Crystal & System & Method & Remark & log10 of net reaction events per site per second at 150 °C, disregarding competing reactions & log10 of net reaction events per site per second at 250 °C, disregarding competing reactions & log10 of net reaction events per site per second at 350 °C, disregarding competing reactions & log10 of net reaction events per site per second at 450 °C, disregarding competing reactions \\
\hline
amorphous Si3N4 with surface densities of 4.3 NH2 and 4.3 NH per nm² & reaction N-H* + RuCpEt(CO)2 → N-RuEt(CO)2* + CpH (RuCpEt(CO)2 = dicarbonyl(cyclopentadienyl)(ethyl)ruthenium), 1.16 nm² cell, gas at 10 Pa & transition-state theory on ωB97M-V//r2SCAN+rVV10 & r2SCAN+rVV10 missed its lab check on sticking probabilities; a higher saddle may lie on the way; its edge-sharing tetrahedra may be unusually reactive; one patch of a glass that a learned potential made; the slab has a lower form & -16.3 & -13.5 & -11.6 & -10.2 \\